First-principles data

monoclinic Ga<sub>2</sub>O<sub>3</sub>, Ca<sub>Ga</sub>-C<sub>O</sub> pair by r²SCAN => (2-/0) transition level above the valence band 2.75 eV
luzonite-type In<sub>0.25</sub>Ga<sub>0.75</sub>P, Mg<sub>Ga</sub> defect, at the chemical potential limit most favorable to the defect by r2SCAN with HSE06 band edges => charge-state 0 formation energy (E<sub>F</sub> at the VB maximum) 1.24 eV, charge-state -1 formation energy (E<sub>F</sub> at the VB maximum) 1.29 eV
Sc<sub>3</sub>Ba<sub>4</sub>O<sub>10</sub> (space group I4/mmm, No. 139) by r²SCAN => formation energy per atom -3.03 eV atom⁻¹
Sc2RuZn3 (space group R-3m), (10-11) surface, ending in half a plane of Zn over Sc by r²SCAN => out-of-plane displacement of outer zinc atoms (positive away from the slab centre) -0.04 Å